Crystal & Symmetry & Method & Distance to the next valence band [eV] \\
\hline
C14H14F3NO3 & P-1 & r²SCAN+rVV10 & 0.13 \\
ordered Rb1.5K0.5BeF4 & P-3m1 & r2SCAN meta-GGA & 0.00 \\
Tl3BiSc2Se6 & C2/m & r²SCAN+rVV10 & 1.07 \\
C16H11CdIN2O & P-1 & r²SCAN+rVV10 & 0.03 \\
Mg2IrH7 & R-3m & r2SCAN meta-GGA & 0.21 \\
SnIBr & P3m1 & r²SCAN+rVV10 & 1.09 \\
C30H22 & P-1 & r²SCAN+rVV10 & 0.43 \\
KNaLaBiO5 & P4/nmm & r2SCAN meta-GGA & 0.00 \\
Ca7V3N9 & P21/m & r2SCAN meta-GGA & 0.00 \\
CsAgPSe3 & P21/c & r²SCAN+rVV10 & 0.17 \\
K2WO2F4 & C2/m & r2SCAN meta-GGA & 0.33 \\
Tl2Sr3Br8 & C2/m & r²SCAN+rVV10 & 0.04 \\
BaSrBiAt & R3m & r²SCAN+rVV10 & 0.00 \\
Ba5Mo2N7 & P-1 & r2SCAN meta-GGA & 1.04 \\
Cu2SiTe2Se & Cmc21 & r2SCAN meta-GGA & 0.25 \\
Cs2ZnGeS4 & Fddd & r²SCAN+rVV10 & 0.00 \\